Simulation summary

- VInRb2Br6 in I4/m, no. 87: r2SCAN+U+rVV10 nearest neighbours (V–Br) 2.63 Å, nearest neighbours (In–Br) 2.85 Å, nearest neighbours (Rb–Br) 3.44 Å
- Rh3Ni3Mo in P63/m, no. 176: r2SCAN formation energy -0.1 eV/atom
- KMnAuS2 in Cmme: r2SCAN+rVV10 sizes of spin moments (with spin-orbit coupling, Mn) 4.04 μB
- Ir4FeLa2P3 in P-4m2, no. 115: r2SCAN theoretical band gap 0.0 eV
- La6PtN4 in Cmcm: HSE06 theoretical band gap 0.0 eV
- In6Ir4La in I-42m, no. 121: r2SCAN electrons per atom (filled shells, In 5s) 1.2, band centre from the Fermi level (filled shells, In 5s) -5.43 eV, electrons per atom (filled shells, In 5p) 1.9, band centre from the Fermi level (filled shells, In 5p) -3.00 eV
- BiRb3Sb2O6 in P-3m1, no. 164: r2SCAN theoretical least direct gap 1.93 eV, theoretical band gap with spin-orbit coupling 1.31 eV
- C12H10CuIN6 in P-1, no. 2: r2SCAN+rVV10 quadrupole coupling size (I) 494 MHz, highest NQR line (I) 143 MHz